Calculated properties

PET-OMAD-S (machine-learned potential) gives Sn3Cu2GeTe6 (C2/m) an enthalpy of formation of -0.13 eV/atom. rVV10 gives In3Au3Ni4 (P2/m) (remark: doubtful: it includes the strain energy of another functional's geometry) an enthalpy of formation of -0.04 eV/atom. BEEF-vdW gives YPd (Cmcm) an enthalpy of formation of -0.90 eV/atom. Measurements on YPd (phase not stated) find a formation enthalpy of -190 kJ/mol, or -0.984 eV/atom (298 K, high temperature calorimetry). HSE06 hybrid DFT gives Lu4PAsSb2 (P2/m) (remark: doubtful: it includes the strain energy of another functional's geometry) an enthalpy of formation of -1.44 eV/atom.